Computed values

compound & space group & system & functional & result \\
\hline
zinc tin chloride ZnSnCl$_6$ & R$\bar{3}$ & - & DFT-PBEsol & lowest optical phonon at the zone centre (negative if imaginary) 63.00 cm⁻¹; mean electronic relative permittivity 4.520; long-wavelength refractive index (mean over directions) 2.126 \\
niobium tungsten ruthenium carbide NbW$_3$Ru$_2$C$_3$ & P3m1 & - & DFT-PBEsol & lowest optical phonon at the zone centre (negative if imaginary) 42.82 cm⁻¹ \\
LaRhSiN & P4/nmm & - & DFT-HSE06 & lowest optical phonon at the zone centre (negative if imaginary) 94.99 cm⁻¹ \\
barium lead selenide BaPbSe$_2$ & P6$_3$/mmc & on the lattice of BaCaSe2 & DFT-r2SCAN & lowest optical phonon at the zone centre (negative if imaginary) 34.49 cm⁻¹ \\